Simulation summary

We ran r²SCAN on NbTaW in Imma and found that its lowest optical phonon at the zone centre (negative if imaginary) is 106.0 cm⁻¹.